First-principles data

| Compound | Space group | Functional | Remark | net magnetization [μB per atom] |
|---|---|---|---|---|
| monoclinic RbTa3Te3 | P2_1/m, #11 | r²SCAN+rVV10 | - | 0.00 |
| tetragonal RaBaCu4As4 | P4/nmm, #129 | r2SCAN meta-GGA | - | 0.00 |
| rhombohedral Sn3(BO3)2 | R-3c, #167 | r²SCAN+rVV10 | - | 0.00 |
| BaCuS2 | P4/nmm | r²SCAN+rVV10 | - | 0.00 |
| trigonal Ba6N3ClF2 | P-3m1, #164 | r²SCAN+rVV10 | - | 0.00 |
| monoclinic CsAlTe2 | C2/c, #15 | r2SCAN meta-GGA | - | 0.00 |
| monoclinic Hg2Si2O5 | C2, #5 | r2SCAN meta-GGA | - | 0.00 |
| rhombohedral Li2ZnGa | R-3m, #166 | r²SCAN+rVV10 | - | 0.00 |
| rhombohedral La2H3 | R-3m, #166 | r²SCAN+rVV10 | - | 0.00 |
| LiBe2AlS4 | I-42m | r2SCAN meta-GGA | - | 0.00 |
| LaTh2 | P-3m1 | r2SCAN meta-GGA | - | 0.00 |
| monoclinic Na2MgSnTe4 | Pc, #7 | r²SCAN+rVV10 | - | 0.00 |
| monoclinic BIO2F2 | Cc, #9 | r²SCAN+D4 | - | 0.00 |
| tetragonal BaRh2Al2 | I4/mmm, #139 | GGA-PBE | - | 0.00 |
| hexagonal CsTl(NO3)2 | P-6m2, #187 | r2SCAN meta-GGA | - | 0.00 |
| Ca2Pd3Ge | R-3m | r2SCAN meta-GGA | - | 0.00 |
| CaNb2O4 | Pbcm | r2SCAN meta-GGA | - | 0.00 |
| tetragonal La2AcTl | P4/mmm, #123 | r²SCAN+rVV10 | - | 0.00 |
| Ca2Sc2Pb2O | I4/mmm | DFT-LDA | - | 0.00 |
| orthorhombic TaWSi4 | Cmmm, #65 | rev-vdW-DF2 | - | 0.00 |
| AcBiO2Se | Cm | r2SCAN meta-GGA | - | 0.00 |
| rhombohedral RbNaNb2O6 | R3, #146 | r²SCAN+rVV10 | - | 0.00 |
| Na3BaHg2 | P6/mmm | r2SCAN meta-GGA | - | 0.00 |
| orthorhombic GeCl2 | Pbcn, #60 | rev-vdW-DF2 | - | 0.00 |
| A15 Ta3Si | Pm-3n | r2SCAN meta-GGA | - | 0.00 |
| tetragonal AcBiTe | P4/nmm, #129 | r2SCAN meta-GGA | - | 0.00 |
| monoclinic YBr3(ClO2)2 | P2/c, #13 | r²SCAN+rVV10 | - | 0.00 |
| orthorhombic KHoTi2O6 | Pbcm, #57 | r2SCAN meta-GGA | 4f moments left out | 0.00 |
| tetragonal CsCa2V3O10 | P4/mmm, #123 | r2SCAN meta-GGA | - | 0.00 |
| triclinic NbSe2Cl2 | P-1, #2 | r²SCAN+rVV10 | - | 0.00 |
| tetragonal Cd2SbI | I-42d, #122 | r2SCAN meta-GGA | - | 0.00 |
| hexagonal KTl3 | P6_3/mmc, #194 | r2SCAN meta-GGA | - | 0.00 |